Computed values

| Crystal | Space group | Method | Result |
|---|---|---|---|
| LaBiO2Br2 | P4mm | DFT-PBEsol | directionally averaged long-wavelength refractive index 2.462; linear birefringence (e-ray index minus o-ray index) -0.192 |
| Ca3Ag2Ge | P4/mmm | DFT-PBEsol | electronic density of states near the Fermi level (within about 0.2 eV) 0.494 states/eV per atom; ħω_p (directional average) 5.540 eV; free-carrier plasma energy in the ab plane 6.113 eV; Drude plasma energy ħω_p along the c axis 4.164 eV; ρ_0λ averaged over transport directions 12.35 10⁻¹⁶ Ω m²; ρλ perpendicular to the c-axis 9.838 10⁻¹⁶ Ω m² |